Computed values

Calculations on Zn on Ti's site in Ti2N (P42/mnm) with r²SCAN yield a local magnetic moment on Zn of 0 μB, an Ω_rel of 0.2 Å³ and a nearest Zn–N separation of 2.09 angstrom.